C3H9F6N3O2V2 in P2221, (010) surface plane, outermost layer 2 H, subsurface HC2 (out of H4C2), a half layer of H, a half layer of N, a half layer of H, 2 N, 3 H (out of H4C2), 2 F, C and 2 F / r2SCAN+U+rVV10 / empty surface states below conduction bottom 0.12 eV / tensile surface stress averaged over directions 0.0 N/m